Ta at the metal/ceramic-type coincidence boundary joining Rh(111) to the Si-terminated (111) face of 3C-SiC, minimum-energy site, areal solute density 1/0.75 nm⁻², commensurate 4:3 surface cells, θ = 30°, ε(SiC) = 0.7%, 0.7% by r2SCAN (remark: an idealized interface, with no sites tried inside the SiC) -> minimum Ta-Rh distance from the solute 2.64 Å, Bader partial charge of the Ta impurity atom 1.62 e, atomic magnetic moment of the Ta solute, Hirshfeld partitioning 0.00 μ_B, volume of the Voronoi polyhedron around the Ta solute 13.8 Å^3